{"formula": "6H-zinc monosulfide", "sg": "P63mc", "case": "(10-10) surface, 7.6 Å thick film", "xc": "HSE06@PBE", "computed Eg [eV]": 2.12, "experimental value": "bulk ZnS (6H, P63mc): band gap = 3.84 eV"}